First-principles data

| Compound | Space group | Case | Functional | Remark | Result | experiment |
|---|---|---|---|---|---|---|
| RhIn2 | Fm-3m | (111) surface, 3.6 Å film | HISS | doubtful | density of states N(E) averaged over approximately E_F ± 0.2 eV 0.504 states/eV per atom | - |
| La4RuCu3 | Pmm2 | - | PBEsol | - | formation energy -0.1 eV atom⁻¹ | - |
| tetragonal Sc2ZrPd(110) | P4/mmm | t_film = 4.6 Å | r²SCAN | - | calculated bandgap energy 0.0 eV | - |
| orthorhombic IrRh(110) | Pmmn | t_film = 4.4 Å | r²SCAN | doubtful | density of states N(E) averaged over approximately E_F ± 0.2 eV 1.468 states/eV per atom | - |
| In3AsS3 | Cm | (010) surface, 8.1 Å film | HSE03 | doubtful: it includes the strain energy of another functional's geometry | γ_surf 0.3 J m-2 | - |
| hexagonal BaPdAs(11-20) | P-6m2 | t_film = 8.6 Å | r²SCAN+SOC | - | WF 3.2 eV | - |
| HfTiSi | - | (101) film, film thickness ~10 Å, plane indexed on the ordered lattice, Ta replacing the outermost Ti atoms | r²SCAN | - | density of states N(E) averaged over approximately E_F ± 0.2 eV 0.904 states/eV per atom | - |
| 15R-ZnS | - | Sb at the Zn position (site 2 of 5), doped with 5% antimony | r²SCAN | - | total spin moment m_s of the cell 1 Bohr magnetons; largest local spin magnetic moment μ_spin 0.312 Bohr magnetons | - |
| Ta2Te3 | C2/m | - | r²SCAN+D3(BJ)-ATM | doubtful: it includes the strain energy of another functional's geometry | formation energy -0.4 eV atom⁻¹ | - |
| orthorhombic Yb5Ag3 | Fmmm | neutral N interstitial defect, 32-atom supercell, Yb-rich conditions | r²SCAN | doubtful: it includes the strain energy of another functional's geometry | E_f -2.5 eV | - |
| CsCl-type UAs | - | Si at the As position, on 1 of 16 sublattice sites | LDA | - | substitution energy 1.2 eV | - |
| face-centered cubic Al(001) | - | t_film = 8.0 Å | LDA | - | WF 4.4 eV | work function = 4.41 eV (fcc, (001) face) |
| cubic Ti12ZnSn3 | Im-3m | - | HSE06 | doubtful: it includes the strain energy of another functional's geometry | formation energy -0.2 eV atom⁻¹ | - |
| MgV5Ru6 | - | (001) film, about 13 Å thick ({110} on the underlying cubic axes) | HSE03 | - | calculated bandgap energy 0.0 eV | - |
| CsRbHgSn | Amm2 | neutral Sn vacancy (6-fold site), 32-atom cell, from the pure elements | r²SCAN | doubtful | E_f 1.5 eV | - |
| orthorhombic Sc3CoAg2 | Cmmm | - | HSE06 | - | cell volume per atom 18 A^3/atom | - |
| tetragonal Sc5IrZn4(110) | P4/mmm | t_film = 9.3 Å | BEEF-vdW | - | WF 3.9 eV | - |
| tetragonal HfNbSn(100) | I4/mmm | t_film = 8.0 Å | vdW-DF-cx | - | density of states N(E) averaged over approximately E_F ± 0.2 eV 1.244 states/eV per atom | - |
| monoclinic LaCrOSe2 | C2/m | - | PBEsol | - | cell parameter a 11.61 Å; b lattice parameter 3.849 Å; cell length c 8.219 Å | - |
| Sc9Ga3O2 | P-3m1 | - | HSE06 | - | density of states N(E) averaged over approximately E_F ± 0.4 eV 0.712 states/eV per atom | - |
| tetragonal CaTi2Ir2 | I4/mmm | - | PBEsol | - | formation energy -0.7 eV atom⁻¹ | - |
| orthorhombic As5P | Aem2 | sheet, layer number N = 1 | HSEsol | doubtful | CBM depth below vacuum 3.6 eV | - |
| rhombohedral Bi | R-3m | substitutional As dopant, on 1 of 32 sublattice sites | r²SCAN+SOC | doubtful: it includes the strain energy of another functional's geometry | substitution energy 0.2 eV | - |
| monoclinic Mg4NiO5(100) | C2/m | t_film = 12.8 Å | PBEsol+DMFT | - | maximum dynamically screened moment of a d shell in the paramagnetic state 1.888 Bohr magnetons; highest instantaneous on-site magnetic moment of the d electrons 1.917 Bohr magnetons | - |
| TiAuAl2 | P4/mmm | - | PET-MAD-S 1.6 (machine-learned potential) | - | cell volume per atom 16 A^3/atom | - |
| tetragonal Cu2SiSe4(101) | I-42m | t_film = 4.7 Å | WC | doubtful: it includes the strain energy of another functional's geometry | γ_surf 0.4 J m-2 | - |
| tetragonal BaZn6Si2 | P4/mmm | Cd at the Zn position (12-fold site), on 1 of 24 sublattice sites | optPBE-vdW | doubtful: it includes the strain energy of another functional's geometry | substitution energy 0.0 eV | - |
| orthorhombic BaZrO3 | Imma | Ta at the Zr position, on 1 of 8 sublattice sites | HSE06 | doubtful: it includes the strain energy of another functional's geometry | substitution energy 2.7 eV | - |
| triclinic BiCrS3 | P-1 | Ti at the Bi position, on 1 of 6 sublattice sites | r²SCAN | - | total spin moment m_s of the cell 19 Bohr magnetons; largest local spin magnetic moment μ_spin 2.998 Bohr magnetons | - |
| tetragonal Ca2Pb2TeS3 | I4/mmm | - | MACE-MPA-0 (machine-learned potential) | - | B_0 50 GPa | - |
| trigonal Nb10Ge7(10-10) | P-31m | t_film = 13.4 Å | r²SCAN | - | density of states N(E) averaged over approximately E_F ± 0.2 eV 0.624 states/eV per atom | - |
| UCuGa | P63/mmc | (11-20) surface, 6.9 Å film | PBEsol | - | γ_surf 1.6 J m-2 | - |